DFT results

Q: What does r2SCAN+rVV10 give for a (0 1 0) slab of yttrium magnesium indium telluride YMgInTe3 (space group Cmcm) (top layer In, then 2 Te)?
A: The surface formation energy is 0.23 J m⁻².

Task: estimate the DFT (r2SCAN) result for a (0 1 0) slab of zirconium selenide Zr2Se (space group Pnnm) (top layer Zr, then ZrSe).
Answer: surface formation energy 1.37 J m⁻²

Q: What does DFT (r2SCAN) give for a (1 0 1) slab of Ta6MoPt intermetallic (space group I4/mmm) (top layer half a plane of Pt, then Ta)?
A: The surface formation energy is 3.03 J m⁻².

Q: What does DFT (r2SCAN) give for the (100) surface of Ca4MgAu (space group F-43m) (ending in half a plane of Ca over Ca)?
A: The surface formation energy is 0.70 J m⁻².

Q: What does DFT (r2SCAN) give for the (110) surface of BaPtP (space group P213) (ending in Ba over BaPtP)?
A: The surface formation energy is 0.70 J m⁻².

Q: What does DFT (r2SCAN) give for a (01-12) slab of nickel gold silicide Ni3AuSi6 (space group R-3m) (top layer Si, then Si and NiSi)?
A: The surface formation energy is 1.34 J m⁻².

Task: estimate the DFT (r2SCAN) result for ordered Hf0.25Zr0.75Ru(0001) (space group R-3m) (top layer half a plane of Zr, then Ru, Zr, Ru and Hf).
Answer: surface formation energy 2.59 J m⁻²

Q: What does DFT (r2SCAN) give for a (1 0 1) slab of Ru2Al3 intermetallic (space group I4/mmm) (top layer Ru, then Al)?
A: The surface formation energy is 2.71 J m⁻².

Q: What does r2SCAN+U give for the (110) surface of SrGaMoO5 (space group C2/c) (ending in O over Sr)?
A: The surface formation energy is 0.70 J m⁻².

Q: What does r2SCAN+rVV10 give for YPSe3S(0 1 0) (space group P-1) (top layer half a plane of S, then Y)?
A: The surface formation energy is 0.30 J m⁻².

Task: estimate the r2SCAN+U result for CaNiP2O7(0 0 1) (space group P-1) (top layer half a plane of O, then half a plane of O and Ca).
Answer: surface formation energy 0.59 J m⁻²

Q: What does r2SCAN+U give for a (0 0 1) slab of calcium vanadium oxide CaV2O4 (space group Fddd) (top layer half a plane of Ca, then 2 O)?
A: The surface formation energy is 1.02 J m⁻².

Task: estimate the DFT (r2SCAN) result for a (1 -1 0) slab of copper molybdenum oxide Cu4Mo5O17 (space group P-1) (top layer O, then Cu, O and 2 O).
Answer: surface formation energy 0.40 J m⁻²

Q: What does DFT (r2SCAN) give for orthorhombic ZnSiN2(0 1 0) (space group Pna2_1) (top layer N, then ZnSi)?
A: The surface formation energy is 2.24 J m⁻².

Task: estimate the r2SCAN+U result for the (10-10) surface of TbCrTeO6 (space group P-31c) (ending in Cr (out of CrTe) over half a plane of O, half a plane of O, Te (out of CrTe) and Tb2O4).
Answer: surface formation energy 1.50 J m⁻²

Task: estimate the DFT (r2SCAN) result for the (100) surface of Ir4Si5 (space group P21/m) (ending in Si over IrSi).
Answer: surface formation energy 2.06 J m⁻²